Calculated properties

Crystal  Case  Method  Remark  Enthalpy of mixing from the two-dimensional end members PbBi2Te4 and PbSb2Te4 of the same structure type [meV/atom]
Pb3Bi5SbTe12  two-dimensional crystal  GGA-PBEsol  doubtful: the cell and its end members may not have kept one structure  -0.195